Q: What does PBE0-D3(BJ)//ωB97X-D3(BJ) give for the gas-phase protolysis RuF5 + H2O2 → Ru(OOH)F4 + HF (remark: the same calculation in ωB97M-V missed its lab check on transition metals' reaction enthalpies)?
A: The enthalpy change of the reaction at 298 K is -65.6 kJ mol⁻¹.

Q: What does ωB97M-V//ωB97X-D3(BJ) give for the gas-phase protolysis SiH3Br + H2 → SiH4 + HBr?
A: The enthalpy change of the reaction at 298 K is 71.2 kJ mol⁻¹, the ΔG of reaction at 100 °C and 1 bar is 67.4 kJ mol⁻¹, the ΔG of reaction at 200 °C and 1 bar is 66.7 kJ mol⁻¹, the ΔG of reaction at 300 °C and 1 bar is 66.3 kJ mol⁻¹ and the ΔG of reaction at 400 °C and 1 bar is 66.0 kJ mol⁻¹.

Q: What does PBE0-D3(BJ)//ωB97X-D3(BJ) give for the ligand-exchange pathway from AlF3 + Ga(CH3)3 to Al(CH3)F2 + Ga(CH3)2F in the gas phase (remark: not checked against measurements)?
A: The enthalpy change of the reaction at 298 K is 28.9 kJ mol⁻¹.

Task: estimate the CCSD(T)//ωB97X-D3(BJ) result for the gas-phase proton-transfer reaction Ga(CH3)F2 + HF → GaF3 + CH4.
Answer: enthalpy change of the reaction at 298 K -53.1 kJ mol⁻¹

Q: What does CCSD(T)//ωB97X-D3(BJ) give for the ligand-exchange pathway from ScHBr2 + SiH4 to ScH2Br + SiH3Br in the gas phase (remark: not checked against measurements)?
A: The enthalpy change of the reaction at 298 K is 151.3 kJ mol⁻¹.

Task: estimate the ωB97M(2)//PBE0-D3(BJ) result for the gas-phase reaction cyclo[CH2CH2CHCHCHCHCHCH] → cyclo[CCHCH2CHCHCHCHCH] + H2 (remark: not checked against measurements; a species has a lower, rearranged form).
Answer: reaction enthalpy Δ_rH at T = 298 K 121.7 kJ mol⁻¹

Task: estimate the PW6B95-D3(BJ)//ωB97X-D3(BJ) result for the gas-phase oxidative addition Ru(CH2CHCHCH2)(CO)2 + SiH2Cl2 → Ru(CH2CHCHCH2)(SiH2Cl)Cl(CO)2 (remark: the same calculation in ωB97M-V missed its lab check on transition metals' reaction enthalpies).
Answer: enthalpy change of the reaction at 298 K -57.2 kJ mol⁻¹

Q: What does r2SCAN-D4//ωB97X-D3(BJ) give for the ligand-exchange reaction Mo(C3H5)(C5H5)(CO)2 + TiCl4 → MoCl(C5H5)(CO)2 + Ti(CH2CHCH2)Cl3 in the gas phase (remark: not checked against measurements)?
A: The enthalpy change of the reaction at 298 K is 149.6 kJ mol⁻¹.

Q: What does PW6B95-D3(BJ)//ωB97X-D3(BJ) give for the ligand-exchange pathway from TiH2Cl2 + SiH4 to TiH3Cl + SiH3Cl in the gas phase (remark: not checked against measurements)?
A: The enthalpy change of the reaction at 298 K is 123.4 kJ mol⁻¹.

Q: What does PW6B95-D3(BJ)//ωB97X-D3(BJ) give for the gas-phase ligand exchange CuI + Al(N(CH3)2)3 → Cu(N(CH3)2) + Al(N(CH3)2)2I (remark: not checked against measurements)?
A: The enthalpy change of the reaction at 298 K is 122.7 kJ mol⁻¹.

Task: estimate the PBE0-D3(BJ)//ωB97X-D3(BJ) result for the gas-phase ligand exchange Sc(Me-amd)Cp2 + AlCl3 → Sc(Me-amd)CpCl + AlCpCl2 (Me-amd: N,N'-dimethylacetamidinate) (remark: not checked against measurements).
Answer: enthalpy change of the reaction at 298 K 14.2 kJ mol⁻¹

Q: What does r2SCAN-D4//ωB97X-D3(BJ) give for the gas-phase ligand exchange InH2(CH3) + AlH3 → InH3 + AlH2(CH3) (remark: not checked against measurements)?
A: The enthalpy change of the reaction at 298 K is -27.2 kJ mol⁻¹.

Task: estimate the PW6B95-D3(BJ)//ωB97X-D3(BJ) result for the gas-phase ligand exchange ScH2Cl + BH3 → ScH3 + BH2Cl (remark: not checked against measurements).
Answer: enthalpy change of the reaction at 298 K 131.8 kJ mol⁻¹

Task: estimate the ωB97M-V//ωB97X-D3(BJ) result for the ligand-exchange pathway from Hf(CH3O)(CH3)3 + Al(CH3)3 to Hf(CH3)4 + Al(CH3O)(CH3)2 in the gas phase (remark: not checked against measurements).
Answer: enthalpy change of the reaction at 298 K 53.4 kJ mol⁻¹, ΔG of reaction at 100 °C and 1 bar 55.9 kJ mol⁻¹, ΔG of reaction at 200 °C and 1 bar 55.8 kJ mol⁻¹, ΔG of reaction at 300 °C and 1 bar 55.6 kJ mol⁻¹ and ΔG of reaction at 400 °C and 1 bar 55.2 kJ mol⁻¹

Task: estimate the r2SCAN-D4//ωB97X-D3(BJ) result for the formation of [CuH(acac)Cl] from [Cu(acac)] and HCl by gas-phase oxidative addition (acac: acetylacetonate) (remark: the same calculation in ωB97M-V missed its lab check on transition metals' reaction enthalpies; a species has a lower, rearranged form; a species is a high-lying triplet, not what would really form).
Answer: enthalpy change of the reaction at 298 K 44.7 kJ mol⁻¹

Task: estimate the PW6B95-D3(BJ)//ωB97X-D3(BJ) result for the gas-phase protolysis Pt(CH3)CpCl2 + HCl → PtCpCl3 + CH4 (remark: the same calculation in ωB97M-V missed its lab check on transition metals' reaction enthalpies).
Answer: enthalpy change of the reaction at 298 K -20.5 kJ mol⁻¹

Q: What does PBE0-D3(BJ)//ωB97X-D3(BJ) give for the gas-phase protolysis AlH(CH3CH(CH3)O)(CH3) + H2 → AlH2(CH3CH(CH3)O) + CH4?
A: The enthalpy change of the reaction at 298 K is -10.6 kJ mol⁻¹.

Task: estimate the r2SCAN-D4//ωB97X-D3(BJ) result for the gas-phase ligand exchange CoCl2 + SiH2Cl2 → CoHCl + SiHCl3 (remark: not checked against measurements).
Answer: enthalpy change of the reaction at 298 K 71.2 kJ mol⁻¹

Q: What does PBE0-D3(BJ)//ωB97X-D3(BJ) give for the gas-phase protolysis Al(CH3CH(CH3)O)(CH3)2 + N2H4 → Al(CH3CH(CH3)O)(NH2NH)(CH3) + CH4?
A: The enthalpy change of the reaction at 298 K is -90.2 kJ mol⁻¹.

Task: estimate the CCSD(T)//ωB97X-D3(BJ) result for the reaction NbBr5(g) + SiH2Cl2(g) → Nb(SiHCl2)Br4(g) + HBr(g) (remark: not checked against measurements; an atom bridges the metal and another atom in the product).
Answer: enthalpy change of the reaction at 298 K 84.0 kJ mol⁻¹

Q: What does rev-vdW-DF2//PBE0-D3(BJ) give for the gas-phase reaction CH2CCHCHCHCCH → CH2CCCHCHCCH + H (remark: not checked against measurements)?
A: The reaction enthalpy Δ_rH at T = 298 K is 341.9 kJ mol⁻¹.

Q: What does ωB97M-V//ωB97X-D3(BJ) give for the gas-phase proton-transfer reaction Hf(CH3O)3F + HF → Hf(CH3O)2F2 + CH3OH (remark: this method missed its lab check on transition metals' reaction enthalpies)?
A: The enthalpy change of the reaction at 298 K is -43.7 kJ mol⁻¹, the ΔG of reaction at 100 °C and 1 bar is -50.9 kJ mol⁻¹, the ΔG of reaction at 200 °C and 1 bar is -53.8 kJ mol⁻¹, the ΔG of reaction at 300 °C and 1 bar is -56.7 kJ mol⁻¹ and the ΔG of reaction at 400 °C and 1 bar is -59.7 kJ mol⁻¹.

Q: What does CCSD(T)//ωB97X-D3(BJ) give for the gas-phase oxidative addition IrCp + HCl → IrHCpCl (remark: the same calculation in ωB97M-V missed its lab check on transition metals' reaction enthalpies; strong spin-orbit coupling is left out)?
A: The enthalpy change of the reaction at 298 K is -356.6 kJ mol⁻¹.

Task: estimate the PW6B95-D3(BJ)//ωB97X-D3(BJ) result for the gas-phase abstraction reaction of F atoms with Ga(C2H5)3 to give Ga(CH3CH)(C2H5)2 and HF.
Answer: enthalpy change of the reaction at 298 K -171.7 kJ mol⁻¹